Simulation summary

When cleavage through a sheet of Au on Ir sites in the (111) plane of Ir [Fm-3m] (3.91 Au per nm² or 1 per 4 primitive cells of the plane, neutral cell, cut between atomic planes 2.22 Å apart) is calculated with r²SCAN (remark: this method missed its lab check), the E_seg per Au atom (bulk → relaxed cleavage surface, negative values weaken cohesion) is -1.45 eV and the relative shift of the relaxed separation work from the pure-crystal value is -18.0 %.